| compound | symmetry | system | method | remark | ω_max(Γ) [cm^-1] |
|---|---|---|---|---|---|
| Mg₂OS | Cm, #8 | - | SevenNet-l3i5 (machine-learned potential) | without LO-TO splitting | 489 |
| MoC (molybdenum monocarbide) | Cmcm, #63 | - | vdW-DF2 | without LO-TO splitting | 479 |
| L12 HfPt₃ | - | -2.25% (001) biaxial strain, out-of-plane dimension fixed | SevenNet-0 (machine-learned potential) | without LO-TO splitting | 143 |
| V₂S₅ (vanadium pentasulfide) | P2₁/m, #11 | - | rVV10 | without LO-TO splitting | 532 |
| ScNi₄Al | Cmmm, #65 | - | DFT (PBEsol) | without LO-TO splitting | 459 |
| Mo₆IrPt | P4/mmm, #123 | - | PET-MAD-S 1.6 (machine-learned potential) | without LO-TO splitting | 201 |
| hcp iron | P6₃/mmc, #194 | - | PET-OMat-S (machine-learned potential) | without LO-TO splitting | 294 |
| AuCd5 | P-62m | - | vdW-DF-C09 | without LO-TO splitting | 174 |
| Mo₄ZnInC₂ | P6̄m2, #187 | - | PET-MAD-S 1.6 (machine-learned potential) | without LO-TO splitting | 585 |
| NbIrPb | F4̄3m, #216 | - | HSE06 hybrid DFT | without LO-TO splitting | 186 |
| delta-AuSn | P63/mmc | +1% uniaxial strain along [11-20] | SOGGA | doubtful: the k-mesh, or the interpolation on it, may be too coarse; without LO-TO splitting | 169 |
| ZrAuIn | P6₃mc, #186 | - | DFT (PBEsol) | without LO-TO splitting | 189 |